Al<sub>2</sub>CrTi<sub>3</sub>C<sub>2</sub> (P3m1), Sc at the Ti position (Sc<sub>Ti</sub>) (site 3 of 3), 1 in every 12 substituted; HSE; density of states within about 0.4 eV of the Fermi level: 0.319 states/eV per atom
MoSi<sub>2</sub>C<sub>3</sub> (P6<sub>3</sub>mc); r²SCAN; density of states within about 0.4 eV of the Fermi level: 0.291 states/eV per atom
Zn<sub>5</sub>CuHf<sub>6</sub> (C2/m), neutral Hf-on-Zn antisite defect (Hf<sub>Zn</sub>) (site 3 of 3), cell size N<sub>atoms</sub> = 24; r²SCAN+SOC; density of states within about 0.4 eV of the Fermi level: 0.852 states/eV per atom
C15 ZrCr2 (Fd-3m), Y substituting for Zr, 1 in 8; GGA-PBEsol (remark: doubtful: the average over energy may be far from the value at the Fermi level itself, and can even change the other way); density of states within about 0.4 eV of the Fermi level: 0.950 states/eV per atom
Mo<sub>8</sub>WTa<sub>2</sub> (C2/m); GGA-PBEsol; density of states within about 0.4 eV of the Fermi level: 0.514 states/eV per atom
TaZrHfSi<sub>6</sub> (P2); GGA-PBEsol; density of states within about 0.4 eV of the Fermi level: 0.281 states/eV per atom
Cu14ZnIn (P4/mmm), neutral H interstitial, 32-atom cell; HSE; density of states within about 0.4 eV of the Fermi level: 0.210 states/eV per atom
Al<sub>4</sub>IrBa (Pmma); LDA; density of states within about 0.4 eV of the Fermi level: 0.354 states/eV per atom